Calculated properties

In3SnO6 (R-3) by HSE06 → calculated electronic band gap 0.0 eV
Br<sub>6</sub>CeNaRb<sub>2</sub> (No. 225) by HSE06 → calculated electronic band gap 4.6 eV
CaGaN (P4/nmm), (110) surface by GGA-PBEsol → workfunction 3.4 eV
BiPd<sub>2</sub>Tb<sub>5</sub> (No. 140) by r²SCAN → modulus of rigidity (G) 21 GPa, elastic modulus 58 GPa
Mg<sub>3</sub>N<sub>2</sub> (No. 51) by r²SCAN+rVV10 → modulus of rigidity (G) 69 GPa, elastic modulus 173 GPa
Na<sub>2</sub>Se<sub>3</sub>Zn<sub>2</sub> (No. 15), neutral selenium vacancy defect, Se-rich by r²SCAN+rVV10 → energy of formation 3.2 eV
NbAl15C8 (P3m1) by HSE06 → calculated electronic band gap 0.0 eV
Ni<sub>3</sub>Si<sub>4</sub> (No. 166), compare: mixture by LDA → LDA equilibrium volume 12.40 A^3/atom, LDA formation energy -0.503 eV per atom